compound & method & remark & thermochemical threshold at 0 K [eV] \\
\hline
dissociative ionization channel e⁻ + [MgBr$_2$]2(g) → MgBr$_2$⁺(g) + MgBr$_2$(g) + 2 e⁻ & ωB97M-V//ωB97X-D3(BJ) & not checked against measurements & 11.99 \\